DFT results

Calculations on BaSr3H6N2Se12 [P-6] with DFT (PBE) (remark: doubtful: the cell and its end members may not have kept one structure) yield an energy of mixing from Ba2H3NSe6 and Sr2H3NSe6 in the P-62m structure of 1.763 meV/atom.